First-principles data

compound & symmetry & theory & result \\
\hline
Sr2Ga3Al5 & P-4m2 & r²SCAN & Sr-site V$_{zz}$ 1.92 ×10²¹ V/m²; Sr quadrupolar asymmetry parameter η$_Q$ 0.28; absolute value of eQV_zz/h at the strontium nucleus 14.2 MHz; maximum strontium nuclear quadrupole resonance (NQR) frequency 2.34 MHz \\
Ba$_3$P$_3$O$_{10}$Cl & Pca2$_1$, orthorhombic & r²SCAN & effective mass of electrons along the crystallographic a axis 0.48 m0; c-axis electron effective mass 0.51 m0; m$_e$* along b 0.53 m0 \\